Calculated properties

Q: What does RPBE on rescaled r²SCAN geometries (VASP) give for Pt_Ru at the ISF on the (111) plane in Ru [Fm-3m, no. 225] (remark: not checked against measurements)?
A: The ΔE_seg (site adjacent to the fault plane, nearest position, negative = segregation favored) is 0.413 eV and the E_seg at the most stable site near the fault, negative for binding is -0.027 eV.

Task: estimate the PBEsol on rescaled r²SCAN geometries result for a freestanding 0.53 nm (001) film of TiSi2 [Cmcm, no. 63] (3 atomic layers) (remark: this method missed its lab check on elements' work functions).
Answer: WF 4.51 eV

Q: What does r²SCAN+rVV10 give for one CO2 molecule in Si4O5N2 in non-crystalline form (at one cell's lowest site, centred 2.55 Å from the nearest atom of the undisturbed glass, closest contact C to O 2.62 Å) (remark: not checked against measurements; a learned potential made the glass; for the intact gas, which may also react with the glass)?
A: The gas insertion energy E_ins (w.r.t. the free gas, negative for binding) is -0.40 eV and the ZPE term in the dissolution energy is 0.04 eV.

Q: What does r²SCAN+rVV10//rev-vdW-DF2 give for the reaction SiClF2* → SiClF* + F* on Ni/Si-terminated NiSi(111) (remark: not checked against measurements)?
A: The ΔE_r (each adsorbed species calculated separately) is -0.43 eV.

Q: What does r²SCAN+rVV10 give for a free-standing (100) film of 6 cation layers cut from θ (C2/m) Al2O3 (indexed on a 11.8 × 2.9 × 5.6 Å cell, 2×1 cell, with 2 × (O replaced by NH) on each face per 33 Å² cell) (remark: not checked against measurements)?
A: The percent change in the distance between cation planes 1 and 2 with respect to the bulk (counting inward from each surface and averaging the two) is 0.2 %, the percent change in the distance between cation planes 2 and 3 with respect to the bulk (counting inward from each surface and averaging the two) is -0.6 % and the percent change in the distance between cation planes 3 and 4 with respect to the bulk (counting inward from each surface and averaging the two) is 0.0 %.

Task: estimate the rev-vdW-DF2//r²SCAN+rVV10 result for the reaction H2O(g) → OH* + H* (dissociative adsorption) at the two atoms of one dimer (bare Ge and bare Ge) on clean Si(001) 2×1 (2.36 nm² cell) (remark: r2SCAN+rVV10 missed its lab check on barriers; the adsorbed state is at another site).
Answer: barrier height referenced to the adsorbed state 1.07 eV

Task: estimate the transition-state theory on r²SCAN+rVV10 result for an isolated Mo adatom on Cu(100) with 25% Ti in the top layer (remark: not checked against measurements; the adatom is metastable, as it's lower once it enters or rearranges the surface; the added element's arrangement is assumed; the prefactor is assumed, and may be tenfold off).
Answer: per-path rate constant for hopping in the lowest-barrier direction at 25 °C 0.96 s⁻¹, per-path rate constant for hopping in the lowest-barrier direction at 100 °C 450 s⁻¹, per-path rate constant for hopping in the lowest-barrier direction at 250 °C 540000 s⁻¹ and per-path rate constant for hopping in the lowest-barrier direction at 400 °C 3e+07 s⁻¹

Task: estimate the LAK ΔSCF on r²SCAN geometries result for an In atom (neighbours O at 2.06, 2.12, 2.15, 2.17 and 2.23 Å; nearest metal In at 3.16 Å; 3.5 Å from the defect) at interstitial H (charge +1; as a hydroxyl; nearest metals In at 2.6 Å, In at 2.6 Å, In at 2.7 Å, In at 3.2 Å and In at 3.5 Å) in amorphous In-Ga-Zn-O (In:Ga:Zn = 4:1:1) (remark: not checked against measurements; a learned potential made the glass; the structure isn't a minimum in HSE06; without the cell's charged background, about 0.2 eV higher per unit of positive charge).
Answer: indium 3d core-level binding energy minus its mean value in the film without defects 0.12 eV

Task: estimate the PBEsol result for the band of the scissor of SiH2 bonded to C and Si (one mode per cell) at the reacting site after the step SiH3CH3(g) → SiH2CH3* + H* (at the two atoms of one dimer (bare Si and bare Si)) on clean Si(001)-2×1 (2.4 nm² cell) (remark: the product may have lower forms).
Answer: wave number (harmonic) 885 cm-1

Q: What does LAK on r²SCAN geometries give for GaAs (F-43m) at a substitutional Cd doping level of 8.1×10²⁰ cm⁻³ (Ga-site dopant fraction x = 3.7%) (periodic array of neutral dopants, at the undoped r2SCAN lattice, no spin-orbit coupling) (remark: the same calculation in HSE06 missed its lab check)?
A: The optical band gap widening is 0.325 eV, the hole optical effective mass is 0.449 mₑ and the ħω_p is 1.58 eV.

Task: estimate the RPBE-D3//r²SCAN+rVV10 result for atomic F adsorbed on GaN(0001), with H on three in four of the top Ga atoms (coverage 0.95 per nm²) (remark: not checked against measurements; a self-trapped state could be lower; the gap nearly closes, so it's sensitive to the cell and method; the slab has an unscreened polarization field; at best metastable, as a reacted form is lower in r2SCAN+rVV10).
Answer: energy of adsorption, negative when adsorption is favorable -3.05 eV and adsorption energy using one-half the total energy of free F2 as the zero -2.07 eV

Task: estimate the ωB97M-V//ωB97X-D3(BJ) result for the gas-phase dissociation AlCl(NMe2)2 → AlCl(NMe2) + NMe2 (remark: not checked against measurements).
Answer: ΔE_diss(0 K) 3.98 eV

Q: What does r2SCAN give for a Ga atom (bonded to 4 O; 3.81 Å from the defect) at interstitial H (charge -1; as a hydroxyl; nearest metals Ga at 2.4 Å, In at 2.7 Å, In at 2.7 Å, In at 2.8 Å and In at 2.8 Å) in amorphous In-Ga-Zn-O (In:Ga:Zn = 2:1:1) (remark: not checked against measurements; a learned potential made the glass; metals trap two of the electrons, and in HSE06 such forms are almost never as stable as charge +1; without the cell's charged background, about 0.2 eV higher per unit of positive charge; with the core hole its sign may differ)?
A: The initial-state Ga 1s core-level binding energy shift relative to the Ga average in the defect-free film is 0.13 eV and the defect-induced initial-state shift in the Ga 1s binding energy of the same atom is -0.06 eV.

Task: estimate the PBE0-D3(BJ) on r²SCAN+rVV10 geometries result for the reaction Si-CH3 + HCl → Si-Cl + CH4 of one molecule with one Si-CH3 bond in porous low-k organosilicate glass (SiCOH) with two methyl groups per three Si atoms (simulated as Si27C18O45H54) (at one 1.84 Å bond picked for a low transition state, with the attacked Si bonded to O at 1.61, O at 1.63, O at 1.63 and C at 1.84 Å, and the leaving C to 3 H and 1 Si at angles of 111°, 111° and 112° to the bond) (remark: not checked against measurements; the glass is a bond-switching model).
Answer: energy of the molecular precursor state relative to the gas-phase molecule plus the empty glass -0.43 eV

Q: What does r2SCAN give for a Si dangling bond (backed by three N) with Al in place of the Si near the interface of SiO2 on Si3N4 (2.0 Å into the amorphous Si3N4 from interface 1) (remark: one site in one model; one charge is only metastable; the glass itself may hold the carrier; a nearby site is lower; a lower state of another sort isn't counted; the same calculation in HSE06 missed its lab check)?
A: The -1/-2 CTL referenced to the VBM of amorphous Si3N4 is 3.64 eV.

Q: What does HSE06 on r²SCAN geometries give for an O atom (bonded to 3 Ga at 1.81 to 1.97 Å) in am-Ga2O3 (defect-free, quenched sample 4) (remark: such values missed their lab check; a learned potential made the glass)?
A: The ¹⁷O quadrupole coupling C_Q (eQV_zz/h) is 5.73 MHz.

Q: What does r²SCAN + harmonic transition-state theory give for a Si DB with two Si and one O nearest neighbours near the interface of Si(001)/SiO2/HfO2:La (0.5 Å into the Si from interface 1, the upper (001) face of Si against SiO2, total charge 0, reaction: Si• + H2 → Si-H + H) (remark: one path at one site in one model; the released atom ends up bonded, not free; may include a change elsewhere in the stack; only H's modes are counted; no tunnelling; the same calculation in HSE06 missed its lab check)?
A: The forward H/D kinetic isotope effect at 125 °C is 4.7 and the forward H/D kinetic isotope effect at 400 °C is 2.9.

Q: What does LAK on r²SCAN geometries give for a Ga atom (neighbours O at 1.86, 1.87, 1.88 and 1.92 Å; nearest metal Ga at 3.01 Å; 2.22 Å from the defect) at an O vacancy (charge +1; the missing O was bonded to 1 In and 3 Ga; nearest metals Ga at 1.9 Å, Ga at 2.2 Å, Ga at 2.3 Å, In at 2.5 Å and Ga at 3.4 Å) in amorphous In-Ga-O with In:Ga = 1:5 (remark: a learned potential made the glass; this form is never the stable one in HSE06)?
A: The spin-up minus spin-down s-electron count in the atomic PAW sphere is 0.008 electrons, the p-projected spin density integrated over the atomic PAW sphere is 0.007 electrons and the d component of the site-projected spin magnetisation (PAW sphere) is 0.005 electrons.

Q: What does r²SCAN-D4/SMD//B3LYP-D4 with no outer waters give for the displacement of H2O from neutral [MnF2(H2O)4] by F⁻ in water to give the [MnF3(H2O)3]⁻ anion (remark: the same calculation in ωB97M-V/SMD missed its lab check; the method's mean absolute error on like measurements is 8.8 log units)?
A: The log10 of the stability constant at 25 °C is 10.0.

Q: What does HSE06 give for H interstitial in an Pt(111)/amorphous Al2O3/Pt(111) stack (1.1 Å from the electrode's outer plane at interface 1, 9.9×10¹³ per cm²) (remark: one site in one model; run without spin; not checked against measurements)?
A: The E_form (E_F = electrode Fermi level, μ referenced to molecular H2) is -0.49 eV.

Q: What does PBE0-D3(BJ)//ωB97X-D3(BJ) give for the gas-phase ion-pair formation e⁻ + SnMe3(OPh) → SnMe3⁺ + OPh⁻ + e⁻ (remark: not checked against measurements)?
A: The 0 K thermochemical limit for the reaction is 6.95 eV.

Q: What does HSE06 (relaxed in HSE06) give for a-In-Ga-Zn-O (In:Ga:Zn = 3:1:1) containing an H_i defect (remark: a learned potential made the glass; not checked against measurements; leaves out levels buried in the valence band; some of its traps are shallow in r2SCAN, and may ionise in a larger cell)?
A: The standard deviation over sites of the filled Kohn-Sham defect level (charge -1, as a hydroxyl beside two trapped electrons) is 0.28 eV.

Task: estimate the scalar-relativistic PBE0 result for the isolated neutral Mo–Cs diatomic system (lowest electronic state found, classical scattering by the repulsive part of the potential, by centre-of-mass energy) (remark: not checked against measurements).
Answer: σ_MT(E = 100 eV) 5.67 Å², σ_MT(E = 300 eV) 3.59 Å², σ_MT(E = 1000 eV) 1.96 Å² and σ_MT(E = 3000 eV) 1.06 Å²

Q: What does PBEsol give for (Sc, Ta) co-doped monoclinic ZrO2 (P21/c) with 3.12% Sc and 3.12% Ta on the cation sites (stress-free, one quasi-random Zr30ScTaO64 cell) (remark: not checked against measurements)?
A: The direction-averaged optical permittivity is 5.32.

Q: What does DD-PBE0 give for F on O's site in amorphous In-Ga-Zn oxide (In:Ga:Zn = 2:1:2) (at an O site originally bonded to Zn at 1.88 Å, Ga at 2.07 Å, In at 2.16 Å, In at 2.34 Å) (remark: a learned potential made the glass; not checked against measurements; one site in one model)?
A: The transition level (+/-) below E_c is -0.22 eV.

Q: What does r²SCAN+rVV10 give for a shorted capacitor of polar (Pca21) Hf0.5Zr0.5O2 (001) between W(110) electrodes (8 cation planes thick, ordered alloy, bcc W strained to fit the film, abrupt single-domain model, polarization counted from cubic fluorite, with 1/2 N added for each outermost cation at its top interface, polarized away from the top interface, at the interface that the polarization points away from) (remark: not checked against measurements)?
A: The areal density of Hf(film)–W(electrode) contacts is 12.6 per nm², the minimum distance between Hf in the film and W in the electrode is 3.05 angstrom, the ⟨d⟩ of Hf(film)–W(electrode) contacts is 3.54 angstrom, the areal density of Zr(film)–W(electrode) contacts is 12.6 per nm², the minimum distance between Zr in the film and W in the electrode is 3.13 angstrom and the ⟨d⟩ of Zr(film)–W(electrode) contacts is 3.52 angstrom.

Q: What does ωB97M-V without VV10//ωB97X-D3(BJ) give for gaseous ZnEt(tBu) (name: (tert-butyl)(ethyl)zinc)?
A: The dipole moment μ is 0.24 D.

Task: estimate the ωB97M-V//ωB97X-D3(BJ) result for the gas-phase dissociation AlMe(NH2) → AlMe + NH2 (remark: not checked against measurements).
Answer: ΔE_diss(0 K) 2.84 eV

Q: What does vdW-DF2 give for HCOOH adsorbed on a bare RuO2(110) slab (coverage 0.85 per nm², intact) (remark: the same calculation in r2SCAN+rVV10 missed its lab check; at best metastable, as a reacted form is lower in r2SCAN+rVV10)?
A: The energy of adsorption, negative when adsorption is favorable is -1.14 eV.

Task: estimate the optB88-vdW//rev-vdW-DF2 result for CH3NCH adsorbed on Al-terminated γ-TiAl(110) (remark: the same calculation in rev-vdW-DF2 missed its lab check).
Answer: formation energy w.r.t. CH4(g) + NH3(g) + H2(g) 1.62 eV

Task: estimate the ωB97X-D3(BJ) result for gaseous Co(acac)Cl (acac: acetylacetonate).
Answer: μ 6.41 D

Q: What does r²SCAN on r²SCAN+rVV10 geometries give for one He atom in amorphous GeS2 (remark: not checked against measurements; a learned potential made the glass)?
A: The E(host + gas) − E(host) − E(free gas) at the most stable site (median of 5 cells) is 0.01 eV.